DFT results

Formula, System, Functional, Remark, ΔBE(Al 2p) vs. defect-free bulk [eV], Al 2p initial-state CLS vs. defect-free bulk [eV], Final-state contribution to the Al 2p core-level shift relative to the perfect crystal [eV]
corundum (Al2O3), "carbon-on-aluminum substitution paired with a vacant oxygen site (C_Al–Va_O), charge +1, atom: Al with 5 O at 1.81 to 1.94 Å, 2.0 Å from the defect", r2SCAN ΔSCF, "such values missed their lab check, which had only other elements", 0.77, 0.89, -0.12
AlN, "gallium-on-aluminum substitution paired with a vacant nitrogen site (Ga_Al–Va_N), charge -1, atom: Al with 3 N at 1.90 to 1.96 Å, 1.8 Å from the defect", r2SCAN ΔSCF, "such values missed their lab check, which had only other elements", -0.95, -0.28, -0.67